[LDA] GaN with 16.7% cation-site In doping in the layered-hexagonal (h-BN-type) phase, layers held planar, clamped to the wurtzite phase's (0001) plane at +3% biaxial strain, one quasi-random Ga40In8N48 cell (remark: not checked against measurements): unit-cell edge length a = 3.307 angstrom, c-axis lattice constant = 4.832 angstrom
[PBEsol] sphalerite-structure GaN:(Mg,Ge) with 25 at.% Mg and 25 at.% Ge relative to all cations, stress-free, one quasi-random Ga24Mg12Ge12N48 cell (remark: not checked against measurements): unit-cell edge length a = 4.533 angstrom
[HSE06] polar orthorhombic (Pca21) Hf0.5Zr0.5O2 with Mg on 3.12% of the cation sites and Ta on 6.25% of the cation sites, stress-free, one quasi-random Zr15Hf14Ta2MgO64 cell (remark: not checked against measurements): unit-cell edge length a = 5.250 angstrom, lattice constant b = 5.030 angstrom, c-axis lattice constant = 5.063 angstrom
[PBEsol] 8-formula-unit CaTiO₃ perovskite supercell with 4 Sr substituted for Ca and 4 Zr for Ti, one quasi-random cell, stress-free, space group P1, pseudocubic axes a ≤ b ≤ c (remark: not checked against measurements): unit-cell edge length a = 3.929 angstrom, lattice parameter b = 3.959 angstrom, c lattice parameter = 3.999 angstrom, formula-unit volume = 62.21 Å3
[r²SCAN+rVV10] perovskite SrZrO3 with 2 N for O and 1 O vacancy in 8 formula units, lowest arrangement found, stress-free, space group P1, pseudocubic axes a ≤ b ≤ c (remark: not checked against measurements): unit-cell edge length a = 4.097 angstrom, lattice parameter b = 4.109 angstrom, c lattice parameter = 4.127 angstrom, formula-unit volume = 69.48 Å3, mean bridging-anion bond angle between neighbouring octahedra = 156.7 deg, maximum deviation of the cell angles from 90° = 0.3 deg
[PBEsol] sphalerite-structure ZnO:(Li,Y) with 16.7 at.% Li and 16.7 at.% Y relative to all cations, stress-free, one quasi-random Zn32Li8Y8O48 cell (remark: not checked against measurements): unit-cell edge length a = 4.617 angstrom
[LDA] (Mg, Mo)-codoped AlN in the rocksalt structure (37.5% and 12.5% of cation sites, respectively), stress-free, one quasi-random Al24Mg18Mo6N48 cell (remark: not checked against measurements): unit-cell edge length a = 4.160 angstrom
[r²SCAN+rVV10] layered hexagonal AlN alloyed with Ca and Sn (12.5% and 12.5% of the cation sublattice, respectively), flat layers imposed, stress-free, one quasi-random Al36Ca6Sn6N48 cell (remark: not checked against measurements): unit-cell edge length a = 3.418 angstrom, c-axis lattice constant = 4.369 angstrom
[r²SCAN+rVV10] zinc blende AlN with Mg on 12.5% of the cation sites and W on 4.17% of the cation sites, stress-free, one quasi-random Al40Mg6W2N48 cell (remark: not checked against measurements): unit-cell edge length a = 4.425 angstrom
[LDA] cation-deficient rocksalt ZnO with 2.08% Sn and 2.08% compensating vacancies on the cation sublattice, stress-free, one quasi-random Zn46SnO48 cell (remark: not checked against measurements): unit-cell edge length a = 4.220 angstrom
[PBEsol] layered hexagonal GaN alloyed with Mg and Hf (8.33% and 8.33% of the cation sublattice, respectively), flat layers imposed, clamped to the wurtzite phase's (0001) plane at 0% biaxial strain, one quasi-random Ga40Mg4Hf4N48 cell (remark: not checked against measurements): unit-cell edge length a = 3.233 angstrom, c-axis lattice constant = 4.969 angstrom
[PBEsol] Pca2₁ HfO₂ with 6.25% Al on cation sites and 3.12% H on anion sites, stress-free, one quasi-random Hf30Al2O62H2 cell (remark: not checked against measurements): unit-cell edge length a = 5.228 angstrom, lattice constant b = 4.991 angstrom, c-axis lattice constant = 5.005 angstrom